At the LAK on r2SCAN geometries level, a Ga atom (bonded to 4 O; 3.85 Å from the defect) at an O vacancy (charge +2; the missing O was bonded to 2 In and 2 Zn; nearest metals In at 2.0 Å, Zn at 2.2 Å, Zn at 2.3 Å, Ga at 3.4 Å and Ga at 3.8 Å) in reduced-density amorphous InGaZnO4 (ρ = 5.24 g cm⁻³) (remark: such values missed their lab check; a learned potential made the glass; includes a lasting rearrangement of the glass) shows a nuclear quadrupole coupling constant C_Q of ⁷¹Ga of 22.9 MHz.